Computed values

- chalcopyrite zinc silicon phosphide: DFT (PBE) volume 19 Å³/atom